First-principles data

At the r²SCAN level, MgTiIrAl in F-43m shows a C44 of 125.6 GPa, a ν (Hill average) of 0.286, a v_L (polycrystal) of 5.780 km s⁻¹, a transverse sound velocity v_t of the polycrystalline aggregate of 3.163 km s⁻¹ and a Debye temperature Θ_D from the average sound velocity of 425.8 K. At the MACE-MPA-0 (machine-learned potential) level, Fe8 Mg1 Ta3 in R3m, No. 160 shows an average volume per atom of 13.3 Å³ per atom. According to r²SCAN, Bi5 Ge1 S4 in I4/m, No. 87 has a formation enthalpy of -0.06 eV atom⁻¹. At the r²SCAN level, O8 Pb1 Sb2 Sn1 in C2/m, No. 12 shows an average electron effective mass of 2.20 m₀. At the rev-vdW-DF2 level, montroydite (HgO) in Pnma (-1.5% uniaxial strain along [100]) (remark: doubtful) shows a harmonic mean of the directional hole effective masses of 1.281 m₀. At the GGA-PBEsol level, Al1 Na1 Se4 Ti1 in I4̄, No. 82 shows a Debye temperature Θ_D from the average sound velocity of 123.3 K. According to DFT-LDA, C₂H₈FN₄O₄P in Cc, No. 9 has a calculated min. direct gap of 5.035 eV. According to DD-r2SCANH, Ca2 F2 Te1 in P3̄m1, No. 164 has a calculated min. direct gap of 3.292 eV.